| Crystal | Case | Functional | Remark | Result |
|---|---|---|---|---|
| adsorbed ruthenium cluster of 6 atoms on clean monoclinic ZrO2(-111) | lowest-energy flat-lying configuration | r²SCAN+rVV10 | the flat form isn't level | shortest Ru-Ru bond length in the cluster 2.25 Å; shortest interatomic distance to O in the surface 2.02 Å; Bader charge transfer from the cluster to the support (positive when the cluster loses electrons) 0.46 e; Hirshfeld-partitioned net spin moment on the supported cluster 1.8 μ_B; cluster–support adhesion energy, E_adh (gas-phase cluster fixed in the adsorbed geometry as reference, positive for binding) 7.76 eV |
| amorphous oxide with a metal composition of In:Ga:Zn = 3:2:1 | In atom (with a share of the trapped electrons; neighbours O at 2.11, 2.12, 2.23 and 2.63 Å; nearest metal In at 2.86 Å; 2.5 Å from the defect) at an O vacancy holding one H (charge -1; as H on metal; the missing O was bonded to 2 In and 1 Zn; nearest metals In at 2.0 Å, Zn at 2.3 Å, In at 2.5 Å, Ga at 2.8 Å and Ga at 3.4 Å) | LAK on r²SCAN geometries | such values missed their lab check, which had only other elements; a learned potential made the glass; it may ionize in a larger cell; metals trap two of the electrons, and in HSE06 such forms are almost never as stable as charge +1 | ¹¹⁵In C_Q -343 MHz; ηQ 0.56 |
| MgO (magnesia) | Ge atom occupying a Mg lattice site (Ge_Mg), neutral charge state | HSE06 (partly with r²SCAN force constants) + T-matrix and Boltzmann transport | the same calculation in r2SCAN missed its lab check | kL (300 K, defect conc. 1e17 cm⁻³) 54.8 W m-1 K-1; lattice thermal conductivity at 300 K for a defect concentration of 1 × 10¹⁸ cm⁻³ 54.6 W m-1 K-1; phonon contribution to the thermal conductivity at 300 K with 1 × 10¹⁹ defects per cm³ 52.8 W m-1 K-1; kph (300 K, defect conc. 1e20 cm⁻³) 42.0 W m-1 K-1; κ_lat(300 K) at a defect concentration of 1×10²¹ cm⁻³ 20.9 W m-1 K-1 |
| m-phase HfO2(010) film between TiN(001) contacts with 3.7 added oxygen atoms per square nanometer | O atom (bonded to 1 Al at 1.84 Å and 2 Hf at 2.04 to 2.22 Å; bonded to the added Al; 2.0 Å into the monoclinic HfO2(010) from the electrode's outer plane) at Al on Ti's site (in the electrode's outer plane) in a stack | PBEsol ΔSCF on r²SCAN geometries | atoms' shifts narrowly missed their lab check; one small model of the interface; the shift's zero is unsure by a few tenths of an eV | BE(O 1s) − mean BE(O 1s in defect-free monoclinic HfO2(010), 3–5.5 Å from the metal) -0.22 eV; initial-state contribution to the O 1s core-level shift relative to the average line 3 to 5.5 Å from the metal in defect-free monoclinic HfO2(010) -0.17 eV; O 1s ΔBE, final-state part (ref. mean line 3–5.5 Å from the metal in defect-free m-HfO2(010)) -0.05 eV |
| Si-terminated bare CoSi2(111) surface (outermost trilayer Si-Co-Si) | C atom (bonded to 3 H and N; one of 6 alike) of intact adsorbed SiH(NMe2)3, surface coverage 0.91 nm⁻² | r²SCAN ΔSCF on r²SCAN+rVV10 geometries | not checked against measurements; at best metastable, as a reacted form is lower | initial-state part of the C 1s shift (relative to C bonded to 3 H and N in gaseous SiH(NMe2)3, after adding the adsorbate-free surface's work function) 2.48 eV |
| gas-phase dissociative electron attachment e⁻ + SiBr(NMe2)3 → SiBr(NMe2)2⁻ + NMe2 | - | ωB97M-V//ωB97X-D3(BJ) | not checked against measurements | thermochemical threshold at 0 K 2.34 eV |
| an isolated pair of neutral F and Sc atoms | lowest electronic state found, classical scattering by the repulsive part of the potential, by centre-of-mass energy | scalar-relativistic CCSD(T) | not checked against measurements | σm at 100 eV 2.20 Å²; σm at 300 eV 1.27 Å²; σm at 1000 eV 0.613 Å²; σm at 3000 eV 0.249 Å² |
| SiH4 on hydroxylated monoclinic HfO2(-111) with 2.3 terminal and 2.3 bridging OH per nm² | associative (non-dissociative) adsorption at 0.76 nm⁻² | rev-vdW-DF2//r²SCAN+rVV10 | not checked against measurements | adsorption energy (negative if bound) -0.28 eV |
| reaction Al(Cp)* → Al* + (Cp)* on Al/Ir-terminated IrAl(110) | - | r²SCAN+rVV10//rev-vdW-DF2 | the same calculation in rev-vdW-DF2 missed its lab check | reaction barrier measured from the adsorbed reactant 1.33 eV; transition-state energy relative to the gas-phase reactant -2.60 eV |
| β-Si3N4(0001) with 6.0 F and 6.0 NH per nm² | surface Si atom (bonded to 3 N, and to C of the adsorbate; 1.2 Å below the adsorbate-free surface's top heavy atom) beside reacted AlMe2(OiPr) (split into C4H10AlFO (with F from the slab, on F) and CH3 (on Si)), coverage 0.67 per nm² | r²SCAN+rVV10 | other products may be lower | shortest Si–N bond length 1.71 Å; length of the longest silicon–nitrogen bond 1.75 Å; Si–C bond length to the adsorbate 1.85 Å |
| H/Ge(100)-(2×1) with H-Ge-Ge-H dimers | etch step (*Ge)2(*GeH)GeH + H2O(g) → (*Ge)2GeH(OH) + *GeH2 (H2O breaking the Ge-Ge dimer bond), cell area 1.28 nm² | transition-state theory on HSE06-D3(BJ)//r²SCAN+rVV10 | r2SCAN+rVV10 missed its lab check on barriers | log10 of the elementary-step rate per free surface site in s⁻¹ from the gas at p = 1 Torr and T = 25 °C -17.2; log10 of the elementary-step rate per free surface site in s⁻¹ from the gas at p = 1 Torr and T = 250 °C -8.4; log10 of the elementary-step rate per free surface site in s⁻¹ from the gas at p = 1 Torr and T = 600 °C -3.6; log10 k (k in s⁻¹, reaction from the adsorbed state, 25 °C) -10.3 |
| gaseous MgH(NH2) | name: amidohydridomagnesium | CCSD(T)//ωB97X-D3(BJ) | not checked against measurements; the ion is at best metastable | EA (adiabatic) 0.14 eV; anion VDE 0.65 eV |